Simulation summary

formula	symmetry	method	result	measured
VRuPt	Imm2	r²SCAN	ρ_calc 13.74 g/cm3; atomization energy per atom 5.82 eV atom⁻¹; electronic density of states at the Fermi level N(E_F) 1.12 per eV per atom	-
LaRuAsO	P4/nmm, No. 129	GGA-PBE	ρ_calc 7.46 g/cm3; E_compound − E_competing phases -111 meV atom⁻¹; atomization energy per atom 6.17 eV atom⁻¹; electronic density of states at the Fermi level N(E_F) 0.24 per eV per atom	-
ScW2	Fd-3m	GGA-PBE	ρ_calc 12.28 g/cm3; E_compound − E_competing phases 49 meV atom⁻¹; atomization energy per atom 6.92 eV atom⁻¹; electronic density of states at the Fermi level N(E_F) 1.09 per eV per atom	-
Ba3FeO4	R-3c, No. 167	r2SCAN+U	ρ_calc 5.86 g/cm3; E_compound − E_competing phases -23 meV atom⁻¹	-
Zr4Ti2Zn9Al3	R-3m	GGA-PBE	ρ_calc 6.33 g/cm3; E_compound − E_competing phases 16 meV atom⁻¹; atomization energy per atom 3.42 eV atom⁻¹; electronic density of states at the Fermi level N(E_F) 0.75 per eV per atom	-
Be2(BO3)Br	R-3c	r²SCAN	ρ_calc 2.77 g/cm3; E_compound − E_competing phases -66 meV atom⁻¹; atomization energy per atom 5.88 eV atom⁻¹	-
ScAlO3	C2/c	GGA-PBE	ρ_calc 3.47 g/cm3; E_compound − E_competing phases 20 meV atom⁻¹; atomization energy per atom 6.63 eV atom⁻¹	ScAlO3 (perovskite, Pnma): density 4.28 g/cm³
Ca3LuSi6	Amm2, No. 38	r²SCAN	ρ_calc 3.70 g/cm3; atomization energy per atom 4.36 eV atom⁻¹; electronic density of states at the Fermi level N(E_F) 0.34 per eV per atom	-
LaScSe3	Pnma, No. 62	r²SCAN	ρ_calc 5.38 g/cm3; E_compound − E_competing phases -10 meV atom⁻¹; atomization energy per atom 5.29 eV atom⁻¹	-
Ca2CdSb2	Pnma, No. 62	GGA-PBE	ρ_calc 4.79 g/cm3; E_compound − E_competing phases -49 meV atom⁻¹; atomization energy per atom 2.79 eV atom⁻¹	-
Li2Tl2GeTe4	Fmm2, No. 42	r2SCAN+rVV10	ρ_calc 6.39 g/cm3; E_compound − E_competing phases 21 meV atom⁻¹; atomization energy per atom 2.98 eV atom⁻¹	-
Sr2CrVO6	P4/mmm, No. 123	r2SCAN+U	ρ_calc 5.49 g/cm3; E_compound − E_competing phases 79 meV atom⁻¹; electronic density of states at the Fermi level N(E_F) 0.16 per eV per atom	-
MgSb2O6	P-31m	GGA-PBE	ρ_calc 5.51 g/cm3; atomization energy per atom 4.50 eV atom⁻¹	MgSb2O6 (bystromite, P42/mnm): density 5.7 g/cm³ (natural mineral)
La2MgTiO6	P21/c	r²SCAN	ρ_calc 6.06 g/cm3; E_compound − E_competing phases -29 meV atom⁻¹; atomization energy per atom 6.70 eV atom⁻¹	-
CaBe2N2	I4/mmm, No. 139	r²SCAN	ρ_calc 3.21 g/cm3; E_compound − E_competing phases 28 meV atom⁻¹; atomization energy per atom 5.10 eV atom⁻¹	-
antiperovskite Ti3AlC	-	GGA-PBE	ρ_calc 4.15 g/cm3; E_compound − E_competing phases -17 meV atom⁻¹; atomization energy per atom 6.03 eV atom⁻¹; electronic density of states at the Fermi level N(E_F) 0.57 per eV per atom	-
MnRhAs	P-62m, No. 189	r²SCAN	ρ_calc 8.58 g/cm3; atomization energy per atom 4.36 eV atom⁻¹; electronic density of states at the Fermi level N(E_F) 0.54 per eV per atom	-
RbAuBr3Cl	C2, No. 5	r2SCAN+rVV10	ρ_calc 4.95 g/cm3; E_compound − E_competing phases -4 meV atom⁻¹; atomization energy per atom 2.68 eV atom⁻¹	RbAuBr3Cl (phase not stated): density 4.7 g/cm³ (pycnometry)
Ba2NbN3	Cmc2_1, No. 36	r²SCAN	ρ_calc 5.37 g/cm3; E_compound − E_competing phases 40 meV atom⁻¹; atomization energy per atom 5.36 eV atom⁻¹	-
Ti5Sn2Si	I4/mcm, No. 140	GGA-PBE	ρ_calc 5.94 g/cm3; E_compound − E_competing phases -28 meV atom⁻¹; atomization energy per atom 5.19 eV atom⁻¹; electronic density of states at the Fermi level N(E_F) 0.83 per eV per atom	-
Cs2CuO2	Ibam	r²SCAN	ρ_calc 5.18 g/cm3; E_compound − E_competing phases 130 meV atom⁻¹; atomization energy per atom 3.22 eV atom⁻¹	-
LiGaTc2O6	R3	r2SCAN+rVV10	ρ_calc 5.98 g/cm3; E_compound − E_competing phases 65 meV atom⁻¹; atomization energy per atom 5.37 eV atom⁻¹	-
ordered CaGeI0.5Cl2.5	P-3m1, No. 164	r2SCAN+rVV10	ρ_calc 3.03 g/cm3; E_compound − E_competing phases 47 meV atom⁻¹; atomization energy per atom 3.88 eV atom⁻¹; electronic density of states at the Fermi level N(E_F) 0.01 per eV per atom	-
Li2PdBi	F-43m, No. 216	r²SCAN	ρ_calc 7.82 g/cm3; E_compound − E_competing phases -14 meV atom⁻¹; electronic density of states at the Fermi level N(E_F) 0.32 per eV per atom	-
ThO(CN2)	C2/m	r²SCAN	ρ_calc 6.39 g/cm3; atomization energy per atom 6.92 eV atom⁻¹	-
NdAgSe2	P-42_1m, No. 113	r2SCAN+rVV10	ρ_calc 6.50 g/cm3; E_compound − E_competing phases 28 meV atom⁻¹	-
Ti3W2O11Cl2	P2_1, No. 4	r2SCAN+rVV10	ρ_calc 4.89 g/cm3; E_compound − E_competing phases 38 meV atom⁻¹; atomization energy per atom 6.31 eV atom⁻¹	-
Cs3La2Cl9	P-3m1	r2SCAN+rVV10	ρ_calc 3.40 g/cm3; E_compound − E_competing phases 85 meV atom⁻¹; atomization energy per atom 4.21 eV atom⁻¹	-
AlCrO3	R-3, No. 148	GGA-PBE	ρ_calc 4.54 g/cm3; E_compound − E_competing phases 25 meV atom⁻¹; atomization energy per atom 5.84 eV atom⁻¹	-
Cs2FeGeTe4	C2	r²SCAN	ρ_calc 4.51 g/cm3; E_compound − E_competing phases 33 meV atom⁻¹; atomization energy per atom 3.01 eV atom⁻¹	-
CuPd2Br2Cl4	P-1, No. 2	r2SCAN+rVV10	ρ_calc 4.38 g/cm3; E_compound − E_competing phases 29 meV atom⁻¹; atomization energy per atom 2.97 eV atom⁻¹	-
CeAsSe	P4/nmm, No. 129	r²SCAN	ρ_calc 6.75 g/cm3; E_compound − E_competing phases 15 meV atom⁻¹; atomization energy per atom 4.82 eV atom⁻¹; electronic density of states at the Fermi level N(E_F) 0.75 per eV per atom	-